Compound & Symmetry & Method & Result \\
\hline
Zr5Al & Cmmm & PET-OMat-S (machine-learned potential) & arithmetic mean of the Voigt and Reuss shear moduli 30.31 GPa; polycrystalline Young's modulus (Hill) 81.31 GPa; VRH Poisson's ratio 0.342; longitudinal sound velocity vl (polycrystalline) 4.534 km s⁻¹; transverse elastic wave velocity in the polycrystal 2.224 km s⁻¹; Debye temperature (elastic) 266.1 K \\
ZnTlAlS4 & I-4 & PET-OMAD-S (machine-learned potential) & arithmetic mean of the Voigt and Reuss shear moduli 21.87 GPa; polycrystalline Young's modulus (Hill) 55.27 GPa; C11 57.60 GPa; C12 37.45 GPa; C13 26.01 GPa; C33 57.44 GPa \\
K3LuBrCl5 & P1 & DFT (PBEsol) & arithmetic mean of the Voigt and Reuss shear moduli 6.35 GPa; polycrystalline Young's modulus (Hill) 16.74 GPa; VRH Poisson's ratio 0.317; longitudinal sound velocity vl (polycrystalline) 2.879 km s⁻¹; transverse elastic wave velocity in the polycrystal 1.491 km s⁻¹ \\
Sc2InAlN4 & R-3m & PET-OMat-S+D3(BJ) (machine-learned potential) & arithmetic mean of the Voigt and Reuss shear moduli 120.7 GPa; polycrystalline Young's modulus (Hill) 302.1 GPa; C11 385.3 GPa; C12 125.5 GPa; C13 95.92 GPa; C33 417.3 GPa \\